At the PBE level, the (11-20) surface of Mg2SSe (space group R3m) (6.2 Å film) shows a specific surface energy of 0.51 J/m2. At the r2SCAN level, Al4 Cu1 Pt1(11-20) (space group R-3m) (6.2 Å slab) shows a specific surface energy of 1.48 J/m2.